DFT results

compound	space group	functional	ΔEf [eV atom⁻¹]
K2Sr2Si2O7	P-3, no. 147	SevenNet-0 (machine-learned potential)	-2.57
CaCdO2	P4/mmm, no. 123	PBEsol	-2.09
Hf2NbN3	P-3m1, no. 164	PET-OMat-S (machine-learned potential)	-1.54
Sn5C4Ge	R3m, no. 160	rev-vdW-DF2	0.99